Compound & Symmetry & Method & Energy of formation [eV/atom] \\
\hline
Rb2PbF6 & P-3m1 & r²SCAN & -2.64 \\
TaCoRhCu & #47 & r²SCAN & -0.23 \\
La$_3$Ir$_2$Al$_4$ & #12 & r²SCAN & -0.71 \\
MnFeAl$_2$ & #25 & r²SCAN & -0.26 \\
ScRhZn & #189 & r²SCAN & -0.72 \\
Y$_3$ScGe$_2$C & #71 & r²SCAN & -0.89 \\
Fe(H$_3$PO$_4$)$_2$(H$_2$PO$_4$)$_2$ & #2 & r2SCAN+U+rVV10 & -1.75 \\
LaAu$_4$Ga$_2$Al & #166 & r²SCAN & -0.52 \\